PBE+D3 predicts that Sn3S5Se in Cm, No. 8 (remark: doubtful) has an electron effective mass of 0.37 m_0.